{"compound": "single Hf adatom on the Cu(100) surface", "method": "transition-state theory on RPBE with r2SCAN+rVV10's prefactor", "remark": "the same calculation in r2SCAN+rVV10 missed its lab check on barriers; the prefactor is assumed, and may be tenfold off", "exchange rate per path with a surface atom at 25 °C [s⁻¹]": 840, "exchange rate per path with a surface atom at 100 °C [s⁻¹]": 63000, "exchange rate per path with a surface atom at 250 °C [s⁻¹]": 8.7e+06, "exchange rate per path with a surface atom at 400 °C [s⁻¹]": 1.3e+08}
{"compound": "single adatom of Cu on Mo(110) with one quarter of its top-layer sites taken by Zn", "method": "transition-state theory on PBEsol with r2SCAN+rVV10's prefactor", "remark": "not checked against measurements; the added element's arrangement is assumed; the prefactor is assumed, and may be tenfold off", "exchange rate per path with a surface atom at 25 °C [s⁻¹]": 0.062, "exchange rate per path with a surface atom at 100 °C [s⁻¹]": 32, "exchange rate per path with a surface atom at 250 °C [s⁻¹]": 40000, "exchange rate per path with a surface atom at 400 °C [s⁻¹]": 2.1e+06}